BaPdAl4 in Cmcm / r2SCAN / ρλ along the worst axis: 36.9 ×10⁻¹⁶ Ω m²